formula; space group; functional; magnetic moment per atom [μB per atom]
hexagonal germanium oxide; P-6m2; HSE06; 0.00
orthorhombic ScNiB4; Cmmm; r²SCAN; 0.00
MnTiBr5; C2221; r2SCAN+U+rVV10; 0.00
rhombohedral ThV2O7; R-3m; r2SCAN+U; 0.00